Calculated properties

At the r²SCAN+rVV10 level, a free-standing (101) film of 5 cation layers cut from tetragonal (P42/nmc) HfO2 (indexed on a 3.6 × 3.6 × 5.2 Å cell, with 1 HF taken up on each face per 45 Å² cell) (remark: not checked against measurements) shows a diagonal component of the surface stress tensor along the 7.13 Å cell edge (tension positive) of 2.05 N/m, a surface stress in the in-plane direction orthogonal to the 7.13 Å edge of the surface cell (positive values tensile) of 3.66 N/m and a surface shear stress magnitude along the 7.13 Å cell vector of 1.18 N/m.